Simulation summary

Cs2MgPb [Cmcm] / r2SCAN meta-GGA / shear modulus (VRH average): 4.77 GPa / Hill-averaged Young's modulus: 12.47 GPa / VRH Poisson's ratio: 0.308 / isotropic aggregate VP: 2.018 km/s / transverse acoustic velocity vT in polycrystalline form: 1.064 km/s
MnF3 [Pm-3m] / DFT (PBEsol) / elastic stiffness c44: 25.26 GPa / maximum local spin moment: 3.706 μB / VRH Poisson's ratio: 0.314 / isotropic aggregate VP: 7.375 km/s / transverse acoustic velocity vT in polycrystalline form: 3.841 km/s / Debye temperature ΘD from the average sound velocity: 531.6 K [measured: MnF3 (monoclinic, C2/c): ordered moment = 4 μB (for Mn, neutron diffraction)]
C8H28F10N4O2Ti2 [P21/c], at 2.5 GPa / PBEsol+U (remark: not the ground state) / magnetization M: 0.04 μB/atom
InAl2As3 [Imm2] / DFT (PBEsol) / longest As–neighbour distance in the first coordination sphere: 2.636 Å